crystal  system  theory  remark  binding energy (positive if bound) relative to 2 separate atoms of interstitial H 5.1 Å into the GaN (Fermi level at the VBM of GaN) [eV]
an N vacancy with added 2 H near the interface of Al2O3 on GaN(0001)  6.2 Å into the GaN from interface 2, the N face, (000-1), of GaN against Al2O3  HSE  one site in one model; the passivant doesn't stay bonded at the defect; not checked against measurements  -1.00